wurtzite ZnO (P63mc), vacancy of O next to interstitial H, net spin 0 μB at charge +3 and 1 μB at charge +2, in a metastable form at charge +3 | HISS (remark: one charge is never the lowest (negative U); the pair isn't bound at some charges; such values missed their lab check) | reorganisation energy λ for q = +3, starting at the q = +2 equilibrium geometry 1.36 eV
H2O adsorbed on β-Si3N4(0001) with 6.0 OH and 6.0 NH per nm², coverage 0.67 per nm², intact | RPBE-D3//r2SCAN+rVV10 (remark: not checked against measurements; the surface is metastable, as it has a lower form) | binding energy to the surface (negative if bound) -0.48 eV
amorphous Ga2O3, O atom (of those within 4 Å) whose 1s level changes most at an O vacancy (charge 0) | LAK with a full core hole on r2SCAN geometries (remark: such values missed their lab check; a learned potential made the glass; some sites include a lasting rearrangement of the glass) | O K-edge XAS onset shift vs. the same atom without the defect (mean of 17 sites) -0.38 eV | shift of the O K-edge absorption threshold with respect to the same atom in the absence of the defect, minimum across 17 sites -1.17 eV | shift of the O K-edge absorption threshold with respect to the same atom in the absence of the defect, maximum across 17 sites 0.50 eV | spread (1 s.d.) of the X-ray absorption onset shift at the oxygen K edge among 17 sites 0.45 eV | shift of the onset of the O K-edge absorption (relative to the same atom without the defect, mean over the 12 sites where it's bonded to 3 Ga) -0.29 eV | shift of the onset of the O K-edge absorption (relative to the same atom without the defect, mean over the 3 sites where it's bonded to 4 Ga) -0.30 eV
bare W(110), reaction MoO2Cl2 → MoO2Cl* + Cl* at a full inhibitor layer of butanethiol (bound by BuSH → C4H9* + S* + ½ H2; 2.7 per nm²), 1.48 nm² cell, gas at 10 Pa | transition-state theory on optB88-vdW//r2SCAN+rVV10 (remark: not checked against measurements; from a constrained structure, not a true saddle; the adsorbed precursor is ionized, so this holds only at about one per cell; the inhibitors move aside, over an unknown barrier; the top may be a constrained point on the way into the layer; with estimated vibrations) | log10 of the rate constant from the adsorbed state in s⁻¹ at 400 °C 4.8
polar orthorhombic (Pca21) Hf0.75Zr0.25O2 with Ga on 6.25% of the cation sites and compensating vacancies on 1.56% of the O sites, stress-free, one quasi-random Hf23Zr7Ga2O63 cell | hybrid DFT (HSE06) (remark: not checked against measurements) | orientationally averaged ε_∞ 4.42
2×1-reconstructed Si(100) with each dimer atom terminated by one H, reaction Si-H* + Hf(NEtMe)4 → Si-NEtMe* + HfH(NEtMe)3 (ligand's swap with surface hydrogen), in-plane supercell area 1.18 nm² | r2SCAN+rVV10 | bond distance of the new Si-N bond in the product state 1.73 Å
α-Al2O3, interstitial W (W_{i}), charge +1, spin 1/2, about Ci symmetry, nucleus: Al with 6 O at 1.79 to 2.22 Å and 1 W at 2.28 Å, 2.28 Å from the atom with the most spin, mean of 2 alike | DD-PBE0 on HSE06 geometries (remark: the isotropic part lacks core polarization) | ²⁷Al isotropic hyperfine coupling constant -25.2 MHz | ²⁷Al dipolar hyperfine coupling b (A_∥ = a_iso + 2b) 0.70 MHz
bare monoclinic HfO2(-111), surface Hf atom (bonded to 6 O, and to N of the adsorbate; 0.8 Å below the adsorbate-free surface's top heavy atom; one of 2 alike) beside intact adsorbed HfCp(NMe2)3, coverage 0.76 per nm² | r2SCAN+rVV10 | d_min(Hf–O) 2.08 Å | longest Hf-O bond distance 2.25 Å | r(Hf_surf–N_ads) 2.29 Å
AlSc (Pm-3m, No. 221), Al on the Sc site (Al_{Sc}) | r2SCAN + dilute-defect thermodynamics with r2SCAN vibrations (remark: not checked against measurements) | base-10 logarithm of the equilibrium number of defects per lattice site at 400 °C in the stoichiometric compound -6.4 | base-10 logarithm of the equilibrium number of defects per lattice site at 400 °C in off-stoichiometric material with 0.2 at.% excess aluminum -2.7 | base-10 logarithm of the equilibrium number of defects per lattice site at 400 °C in off-stoichiometric material with 0.2 at.% excess scandium -9.9
gaseous nPrSH, name: 1-propanethiol | B2GP-PLYP-D3(BJ)//ωB97X-D3(BJ) | vertical ionisation energy (VIE) 9.12 eV | adiabatic ionization energy 9.02 eV
gas-phase protolysis Al(CH3CH(CH3)O)(CH3)2 + HI → Al(CH3)2I + CH3CH(CH3)OH | ωB97X-D3(BJ) | reacting Al-O bond length in reactant 1 1.70 Å | Mayer's bond order for the reacting aluminum-oxygen bond in the first-listed reactant 1.14 | Hirshfeld atomic charge on aluminum in reactant 1 0.61 e | bond distance d(H–I) (reactant 2, reacting bond) 1.61 Å | BO_Mayer(H–I) of the reacting bond in reactant 2 0.99
ordinary C–C bond in the vicinity of the interface of SiO2 with the polar surfaces of 4H-SiC (model 4), 1.1 Å into the 4H-SiC from interface 1, the Si face, (0001), of 4H-SiC against SiO2, total charge +1, reaction: among the atoms of C-H-C, a step that breaks C-H and forms C-C and O-H | HISS (remark: one path at one site in one model; a more direct path may be much lower; not checked against measurements) | E_TS − E_IS 1.62 eV
gas-phase reaction BCl2(NEtMe) → BCl2 + NEtMe | ωB97M(2)//PBE0-D3(BJ) (remark: not checked against measurements) | bond-breaking enthalpy at 298 K 529.9 kJ/mol
wurtzite GaN (P63mc), Os on Ga's site, net spin 0 μB at charge +1 and 1 μB at charge 0 | r2SCAN + one-dimensional multiphonon theory with HSE06 coupling (remark: one charge would lose its carrier to a band; other routes probably dominate; such values missed their lab check badly, and real capture can be far faster) | direct multiphonon electron capture cross-section at 300 K, charge state +1 3.2e-17 cm²
organosilicate glass (SiCOH) with one methyl group to three Si (modelled as Si30C10O55H30), one CO molecule, at one cell's lowest site, centred 2.58 Å from the nearest atom of the undisturbed glass, closest contact C to H 2.69 Å | r2SCAN+rVV10 (remark: not checked against measurements; the glass is a bond-switching model) | incorporation energy E_inc (free-gas reference, negative means bound) -0.25 eV | zero-point vibrational energy (ZPVE) correction to the solution energy 0.03 eV
MoSi2-type Hf2Cu (I4/mmm) | PBEsol + Boltzmann transport with electron-phonon scattering (remark: the same calculation in r2SCAN missed its lab check on Hall coefficients for a constant mean free path) | ordinary low-field Hall coefficient R_H for B ∥ a at 295 K (negative for electrons) 2.06 ×10⁻¹⁰ m³/C | initial slope dρ_H/dB of the ordinary Hall resistivity at 295 K for B ∥ c (negative if electron-like) 0.762 ×10⁻¹⁰ m³/C | directional mean of the ordinary Hall coefficient for ω_cτ ≪ 1 at 295 K (R_H < 0 for electrons) 1.63 ×10⁻¹⁰ m³/C | 295 K Hall mobility calculated from directional means (phonon scattering only) 6.7 cm2/V·s
the first transition state in the aqueous cleavage of the Si-O bond of Si(OH)3-OGe(OH)3 (a cluster model of SiGe's oxide) by OH⁻, 3 further explicit waters, etchant at 1 mol/L, associative path; at this point: Si-O forms and H transfer | B3LYP-D4/C-PCM | internuclear distance of the scissile Si–O bond to the leaving group 1.652 Å | abs(ν_imag) 350 cm⁻¹ | forming Si–O bond distance 1.983 Å | attack angle relative to the bond to the leaving group 88 °
amorphous SiO2 on amorphous InGaZnO4, added F atom (bonded to 1 Zn at 1.92 Å and 1 In at 2.16 Å with an angle of 143°; 1.4 Å into the amorphous InGaZnO4 from the interface) at an O vacancy with added 2 F (charge 0; 1.3 Å into the amorphous InGaZnO4 from the interface) in a stack | PBEsol ΔSCF on HSE06 geometries (remark: atoms' shifts narrowly missed their lab check; one small model of the interface) | energy of the F 1s core level below the valence band maximum (VBM) of amorphous InGaZnO4, calibrated to a single measured line 683.06 eV
adsorbed HCN on Co/Si-terminated CoSi(100) | rev-vdW-DF2 (remark: this method missed its lab check) | ΔE_ads (negative for stable adsorption) -1.27 eV | formation energy referenced to gas-phase CH4, NH3 and H2 1.94 eV
isolated neutral Ba–Lu atom pair, unrestricted formalism, lowest electronic state obtained | scalar-relativistic Hartree-Fock (remark: unlike r2SCAN's) | N_α − N_β at R = 0.5 Å 3 | N_α − N_β at R = 0.8 Å 3 | N_α − N_β at R = 0.9 Å 3 | N_α − N_β at R = 1.2 Å 3 | N_α − N_β at R = 1.6 Å 5 | N_α − N_β at R = 2.4 Å 1
amorphous phase of In-Ga-Zn-O with 2:1:1 cation stoichiometry, O atom (bonded to 1 In, 1 Ga and 1 Zn; 3.80 Å from the defect) at interstitial H (charge -1; as H on metal; nearest metals Ga at 1.7 Å, Ga at 1.7 Å, Ga at 2.8 Å, Ga at 3.1 Å and Zn at 3.3 Å) | DFT (r2SCAN) (remark: not checked against measurements; a learned potential made the glass; usually not the lowest form at this charge; without the cell's charged background, about 0.2 eV higher per unit of positive charge; with the core hole its sign may differ) | initial-state O 1s binding energy relative to the average for oxygen in the defect-free film -0.04 eV | O 1s BE shift (initial state only, same atom, defective minus pristine) 0.00 eV
the gas-phase dissociation CoH(CO)4 → Co(CO)4 + H | B2GP-PLYP-D3(BJ)//ωB97X-D3(BJ) (remark: not checked against measurements; the double hybrid and the other functionals disagree; spin-contaminated) | energy required to break the bond at T = 0 K 3.97 eV
N_O in a-InGaZnO4, original local environment of the O site: 1 Ga at 1.86 Å, 1 In at 2.17 Å, 2 Zn at 2.18 and 2.19 Å | HSE06 (relaxed in HSE06) (remark: a learned potential made the glass; not checked against measurements, and a related check on crystals missed; one site in one model) | effective electron correlation energy (U) -0.27 eV
the gas-phase dissociative ionization e⁻ + PtCl → Pt + Cl⁺ + 2 e⁻ | r2SCAN-D4//ωB97X-D3(BJ) (remark: not checked against measurements; a ground state's spin is unsure) | thermodynamic threshold energy at 0 K 16.43 eV
pristine rhodium (111) substrate, Si atom (in C2H6Si; bonded to 2 C, and to 3 Rh of the surface) of reacted SiMe3Cl (split into C2H6Si (on Rh), CH3 (on Rh) and Cl (on Rh)), at a coverage of 1.01/nm² | PBEsol ΔSCF on r2SCAN+rVV10 geometries (remark: not checked against measurements; other products may be lower) | binding-energy shift ΔE_B of the Si 2p3/2 level from that of Si bound to 3 C and Cl in gaseous (CH3)3SiCl after addition of the adsorbate-free surface's work function φ -2.25 eV
lutetium-doped wurtzite AlN (16.7% of cation sites), (0001) layer biaxially strained by -1%, one quasi-random Al40Lu8N48 structure, one polar domain | DFT (PBEsol) (remark: not checked against measurements) | elastic constant C11 325 GPa | elastic constant C12 147 GPa | elastic constant C13 123 GPa | elastic constant C33 289 GPa | elastic constant C44 89 GPa
AlRh (Pm-3m, No. 221), self-supporting film (orientation (110), thickness 0.84 nm), conduction along [001] at 300 K, 4 atomic planes thick | RPBE on rescaled r2SCAN geometries (remark: not checked against measurements) | ballistic conductance per unit width at E − E_F = -0.2 eV 7.36 G₀/nm | ballistic conductance per unit width at E − E_F = -0.1 eV 7.42 G₀/nm | ballistic conductance per unit width at E − E_F = +0.1 eV 7.57 G₀/nm | ballistic conductance per unit width at E − E_F = +0.2 eV 7.70 G₀/nm
freestanding ZrO2 membrane with (100) faces and 6 cation layers, derived from the antipolar orthorhombic Pbca polymorph, Miller indices referred to a 10.1 × 5.3 × 5.1 Å cell, 2 H2O adsorbed per 27 Å² surface cell on each side | HSE06 on r2SCAN+rVV10 geometries (remark: not checked against measurements) | relative energy (references: bulk monoclinic P21/c and free H2O, 0 K) 44.4 meV per cation | total energy of the corresponding bulk phase relative to the bulk m-phase (P21/c) 55.1 meV per cation
BF3 on the (0001) face of hydroxylated hexagonal La2O3 with 10.0 OH/nm², undissociated, 0.83 molecules/nm² | r2SCAN+rVV10 (remark: one of several forms of this termination; the surface is metastable, as it has a lower form) | d_min(F_ads-La_surf) 2.71 Å | d_min(B_ads-O_surf) 1.46 Å | shortest O-H···F hydrogen bond length, from surface H to acceptor F 1.92 Å | largest Δd(B-F) on adsorption 0.141 Å
In-Ga-O in the amorphous phase (In:Ga at. ratio 3:1), In atom (bonded to 5 O; 3.19 Å from the defect) at an O vacancy (charge +2; the missing O was bonded to 2 In and 1 Ga; nearest metals In at 2.4 Å, In at 2.5 Å, Ga at 3.0 Å, In at 3.2 Å and Ga at 3.4 Å) | DFT (r2SCAN) (remark: such values missed their lab check, which had only other elements; a learned potential made the glass) | ¹¹⁵In quadrupolar coupling constant C_Q 233 MHz | EFG asymmetry parameter η 0.49
CHCCHC adsorbed on Al/Ir-terminated IrAl(110) | optB88-vdW//rev-vdW-DF2 (remark: the same calculation in rev-vdW-DF2 missed its lab check) | formation energy relative to CH4(g) and H2(g) 5.63 eV
the aqueous cleavage of the Si-O bond of Si(OSiH3)(OH)2-OSiH3 (a cluster model of SiO2) by F⁻, 3 further explicit waters, etchant at 1 mol/L, associative path | DLPNO-CCSD(T)/CBS//B3LYP-D4 plus ωB97M-V/SMD solvation (remark: this method missed its lab check) | Gibbs free energy barrier at 25 °C (largest rise from the reactants or any preceding minimum) 72.0 kJ/mol | log10 of the reaction rate per bond in 1/s from the Eyring equation at 25 °C with 1 M etchant 0.2